Computed values

compound; symmetry; system; functional; remark; result
monoclinic V5S8; C2/m, No. 12; Mo at the vanadium position (Mo_V) (site 2 of 3), 1 in 10; vdW-DF2; doubtful: the cells may be in different spin or electronic states, so their differences needn't come from the stated change; net spin magnetization integrated over the cell 10.04 Bohr magnetons
Ta2NbSb; P42/mmc; -; r²SCAN; -; "length of lattice vector a 5.283 Å; lattice parameter c 5.253 Å"
(100)-oriented tetragonal WTa4 surface; I4/m, No. 87; 3.6 Å film; HSE; -; DOS within ~0.2 eV of EF 1.062 states/eV per atom
α-NaVO3; C2/c; (110) surface, 13.8 Å film; HSE; -; ionisation energy 8.06 eV
Cu2AgMg; -; (100) film, about 10 Å thick ({110} on the underlying tetragonal axes), with Au for the outermost Ag; SOGGA; -; E_vac − EF 4.06 eV
GaMo2C MAX phase; -; Ru at the Mo position (Ru_Mo), 1 in 16; optB88-vdW; doubtful: it includes the strain energy of another functional's geometry; substitution energy E_sub 0.81 eV
(100)-oriented tetragonal PtVNb6 surface; I4/mmm, No. 139; 6.8 Å film; r2SCAN+SOC; doubtful: it includes the strain energy of another functional's geometry; surface formation energy 2.35 J/m2
orthorhombic RuIr3O8; Immm, No. 71; -; vdW-DF3-opt2; -; "DOS within ~0.4 eV of EF 0.482 states/eV per atom; excess enthalpy over a mechanical mixture of P42/mnm RuO2 and P42/mnm IrO2 -8.316 meV/atom"
(110)-oriented tetragonal W2NbTa surface; P4/mmm, No. 123; 9.1 Å film; vdW-DF3-opt1; -; DOS within ~0.2 eV of EF 0.867 states/eV per atom
tetragonal GaPt6Ti; P4/mmm, No. 123; neutral Ga on the Pt site (Ga_Pt) (next to 2 Ga, 8 Pt and 2 Ti), 32-atom cell, from the pure elements; HSE; doubtful: it includes the strain energy of another functional's geometry; energy of formation -0.66 eV
orthorhombic Cu3PdLa2; Fmmm, No. 69; neutral Pd on the La site (Pd_La) (next to 8 Cu and 4 Pd), 36-atom cell, from the pure elements; r²SCAN; doubtful; energy of formation 2.18 eV
tetragonal MnKCl3; P4/mbm, No. 127; -; r²SCAN; not the ground state; net magnetization 1.00 Bohr magnetons per atom
(11-20)-oriented rhombohedral WNb2TaC4 surface; R3m, No. 160; 4.7 Å film; r2SCAN+SOC; -; E_vac − EF 4.22 eV
rhombohedral CuCo4; R-3m, No. 166; -; MS-B86bl; -; computed electronic band gap 0.00 eV
tetragonal Y2O2BrI; P4mm, No. 99; neutral missing Br atom (v_Br), 48-atom cell; r2SCAN+D3(BJ); -; "net spin magnetization integrated over the cell 1 Bohr magnetons; maximum local spin moment 0.026 Bohr magnetons"
NbPt4Pd2; C2/m; (100) surface, 8.7 Å film; HSE12; -; DOS within ~0.2 eV of EF 0.444 states/eV per atom
monoclinic Pb3CaGe2O8; C2, No. 5; -; GGA-PBEsol; -; highest Γ-point phonon frequency of the simulation cell 747.5 cm⁻¹
1T-PtSe2; -; -; DFT-LDA; -; DOS within ~0.4 eV of EF 0.257 states/eV per atom
triclinic RuSc5; P-1, No. 2; -; r2SCAN+rVV10; -; mean atomic volume 21.9 Å³/atom
monoclinic Zn3SSe2; Cm, No. 8; As at the Se position (As_Se) (site 1 of 4), 1 in 12; r2SCAN+D3(BJ)-ATM; -; substitution energy E_sub 2.28 eV
rhombohedral Zn4STe3; R3m, No. 160; neutral missing S atom (v_S), 32-atom cell, from the pure elements; r²SCAN; -; energy of formation 3.36 eV
CuZn2BSe4; C2; -; r²SCAN; -; mean atomic volume 19.7 Å³/atom
tetragonal InZn7Sr2; P-4m2, No. 115; neutral missing Sr atom (v_Sr), 30-atom cell; r2SCAN+D4; -; DOS within ~0.4 eV of EF 0.452 states/eV per atom
GdPd2Si; Pnma; (100) surface, 11.0 Å film; GGA-PBEsol; -; "DOS within ~0.2 eV of EF 0.745 states/eV per atom; spin polarization ratio near the Fermi energy -21.61 %; maximum local spin moment 7.017 Bohr magnetons"